{"formula": "BiRh₂BaSb", "sg": "I4mm", "xc": "r²SCAN", "magnetic moment [μB per atom]": 0.00}